First-principles data

When monoclinic VAuO4 [C2/c] is calculated with HSE06 hybrid DFT, the formation energy is -1.4 eV/atom.
When sulvanite-type TaCu3Se4 is calculated with r2SCAN+rVV10, the formation energy is -0.6 eV/atom.
When orthorhombic TaTi3O3N [Pmm2] is calculated with r2SCAN meta-GGA, the formation energy is -2.4 eV/atom.
When monoclinic Ca7Ag24LiF48 [Cm] is calculated with r2SCAN meta-GGA, the formation energy is -2.0 eV/atom.
We ran r2SCAN meta-GGA on Mg2HfTiPd4Cd2 [C2/m] and found that its formation energy is -0.5 eV/atom.
We ran HSE06 hybrid DFT on Hf2SnO6 [Pbcn] and found that its formation energy is -3.0 eV/atom.
We ran r2SCAN meta-GGA on orthorhombic GaLiSiO4 [Imma] and found that its formation energy is -2.5 eV/atom.
We ran r2SCAN+U on monoclinic FeMgO2 [P2_1/c] and found that its formation energy is -2.2 eV/atom.
We ran r2SCAN meta-GGA on monoclinic NbTiO4 [P2_1] and found that its formation energy is -3.0 eV/atom.
When cubic Pt3La [Pm-3m] is calculated with r2SCAN meta-GGA, the formation energy is -0.9 eV/atom.
When Y2ZnSe4 [Pnma] is calculated with r2SCAN+rVV10, the formation energy is -1.8 eV/atom.
We ran r2SCAN meta-GGA on CuAu2TaS4 [P-42m] and found that its formation energy is -0.5 eV/atom.